Calculated properties

Formula, Case, Theory, Remark, Result
amorphous HfO2 with 6.7 OH/nm², "reaction O-H* + MoO2Cl2 → O-MoO2Cl* + HCl at a full inhibitor layer of trimethoxy(propyl)silane (bound by Si(nPr)(OMe)3 + H* → SiC5H13O2* + CH4O; 2.5 per nm²), less one molecule per cell,, 1.19 nm² periodic slab, gas held at 10 Pa", transition-state theory on ωB97M-V//r²SCAN+rVV10, not checked against measurements; an unconfirmed saddle; one patch of a glass that a learned potential made; the separated products may be too high; with estimated vibrations, "log10 of the net rate per site in s⁻¹, ignoring competing reactions (250 °C) 3.5; log10 of the net rate per site in s⁻¹, ignoring competing reactions (400 °C) 3.8; log10 of the net rate per site in s⁻¹, ignoring competing reactions (550 °C) 3.3"
amorphous Al2O3 with 7.2 OH/nm², "reaction [C3H7O]* + MoO2Cl2 → Cl* + [C3H7O]MoO2Cl at a full inhibitor layer of isopropanol (bound by iPrOH + OH* → C3H7O* + H2O; 3.6 per nm²), less one molecule per cell,, 1.11 nm² periodic slab, gas held at 10 Pa", transition-state theory on r²SCAN+rVV10, not checked against measurements; an unconfirmed saddle; one patch of a glass that a learned potential made; the slab has a lower form; with estimated vibrations, "log10 of the net rate per site in s⁻¹, ignoring competing reactions (250 °C) 2.8; log10 of the net rate per site in s⁻¹, ignoring competing reactions (400 °C) 2.0; log10 of the net rate per site in s⁻¹, ignoring competing reactions (550 °C) 1.5"
a-Si3N4 with 4.3 NH2 and 4.3 NH groups per nm² after chemisorption of Mo(cht)(CO)3 as Mo(cht)(CO)2* with loss of CO, "reaction Mo(cht)(CO)2* + H2 → Mo(cht)(CO)2(H2) (which leaves the surface), 1.16 nm² periodic slab, gas held at 10 Pa", transition-state theory on r²SCAN+rVV10, not checked against measurements; a lower path may exist; its edge-sharing tetrahedra may be unusually reactive; one patch of a glass that a learned potential made; the slab has a lower form, "log10 of the net rate per site in s⁻¹, ignoring competing reactions (150 °C) -8.0; log10 of the net rate per site in s⁻¹, ignoring competing reactions (250 °C) -5.7; log10 of the net rate per site in s⁻¹, ignoring competing reactions (350 °C) -4.2; log10 of the net rate per site in s⁻¹, ignoring competing reactions (450 °C) -3.0"
methylated amorphous SiO2 with 2.8 Si-CH3/nm² and 1.4 OH/nm² (model of SiOCH), "reaction OctSH → C8H17S* + H* (by S-H scission, opening one of the surface's Si-O bonds; OctSH = 1-octanethiol), 2.90 nm² periodic slab, gas held at 10 Pa", transition-state theory on ωB97M-V//r²SCAN+rVV10, "r2SCAN+rVV10 missed its lab check on sticking probabilities; one patch of a glass that a learned potential made; the product can fall back, so it assumes a further step that takes 1 s; the slab may have a lower form", "log10 of the net rate per site in s⁻¹, ignoring competing reactions (150 °C) -10.7; log10 of the net rate per site in s⁻¹, ignoring competing reactions (250 °C) -10.8; log10 of the net rate per site in s⁻¹, ignoring competing reactions (350 °C) -11.5; log10 of the net rate per site in s⁻¹, ignoring competing reactions (450 °C) -12.0"